DFT results

We ran PBEsol on the band of the Si-Si stretch of SiH3 bonded to Si (mixed with the motion of the slab's own bonds; Si-Si stretch of SiH2 bonded to two Si; one mode per cell) at the reacting site before the step Si2H5* → SiH* + SiH4(g) (at two bonded surface atoms (Si-Si2H5 and Si-H)) on (110)-oriented silicon with hydrogen surface termination outside the reaction site (simulation cell of 1.3 nm²) (remark: not checked against measurements; less sure, as it couples to atoms that were held) and found that its IR band intensity per simulation cell (electric field along the surface normal) is 0.4 km/mol.
We ran one-shot HSE06 on r2SCAN+rVV10 orbitals and geometries on a free-standing ZrO2 slab (parent phase: tetragonal P42/nmc, orientation: (001), cation layers: 2) (indexed using lattice constants 3.6 × 3.6 × 5.2 Å, uncoated, variable-cell relaxation in plane, as-cut area basis) (remark: not checked against measurements; the k-mesh can miss a band edge) and found that its depth of the bulk conduction band minimum below the mean vacuum level of the two faces is 2.83 eV.
We ran r2SCAN+rVV10 on a 4-atom Cu cluster on monolayer WSe2 (unreacted with the surface) (remark: this method missed its lab check) and found that its energy of the heaped or upright form less the flat-lying form is 0.02 eV.
When [TaF2(OH)3(H2O)](aq) + HF(aq) = [TaF3(OH)2(H2O)](aq) + H2O is calculated with DLPNO-CCSD(T)/CBS//B3LYP-D4 plus ωB97M-V/SMD solvation with no outer waters (remark: not checked against measurements, and ωB97M-V/SMD's mean absolute error on binding constants is 8.1 log units), the decimal logarithm of the equilibrium constant K at 25 °C is 5.7.
When an inhibitor layer of 2,2,6,6-tetramethyl-3,5-heptanedione (enol) (bound by Hthd + OH* → C11H19O2* + H2O) on amorphous HfO2 with 6.7×10¹⁴ OH/cm² (supercell area of 1.19 nm²) is calculated with HSE06-D3(BJ)//r2SCAN+rVV10 (remark: r2SCAN+rVV10 missed its lab check on layers' densities and losses; one patch of a glass that a learned potential made), the coverage-dependent reaction energy per added molecule (0 to 0.8 molecules per nm²) is -0.93 eV, the coverage-dependent reaction energy per added molecule (0.8 to 1.7 molecules per nm²) is -0.97 eV and the coverage-dependent reaction energy per added molecule (1.7 to 2.5 molecules per nm²) is 2.01 eV.
We ran PBEsol on anatase-type TiO2 with Ti-site co-doping by 2 Sc and 1 W per 16 formula units (lowest-energy arrangement identified, zero stress, space group C2, ideal anatase setting with a ≤ b, monodomain, clamped (constant-strain) response at 0 K) (remark: the same calculation in r2SCAN+rVV10 missed its lab check; functionals give different space groups) and found that its b-axis large-signal dielectric constant κ for a ±1 MV/cm field swing is 75.1, its change in b-axis polarization from 0 to 1 MV/cm, for the stiffer sign of the field is 5.62 μC/cm², its stored energy density ∫E dP from 0 to 1 MV/cm along b, on the stiffer side of the P–E curve is 2.54 J/cm³, its induced polarization along b at 1 MV/cm for the field polarity with the larger response is 7.49 μC/cm² and its stored energy density U under an electric field of 1 MV/cm in the more polarizable sense along b is 2.61 J/cm³.
When SiMe2(NMe2)2 adsorbed on bare Rh(111) (coverage 1.01 × 10¹⁴ cm⁻², molecular state) is calculated with rev-vdW-DF2 (remark: the same calculation in r2SCAN+rVV10 missed its lab check), the adsorption energy E_ads (negative = exothermic) is -1.69 eV.
When tin on the gallium site neighboring interstitial hydrogen (Sn_Ga–H_i) in ZnGaInO4 (space group #10) (no cation disorder, net spin moment 1 μB in charge state +1 and 0 μB in charge state 0, charge state 0 being a metastable configuration) is calculated with DD-r2SCAN (remark: one charge is never the lowest (negative U); the pair isn't bound at some charges; such values missed their lab check), the vertical photoionization energy for electron emission from charge state 0 is 2.40 eV and the photon energy of vertical emission on hole capture at charge 0, if radiative is 1.68 eV.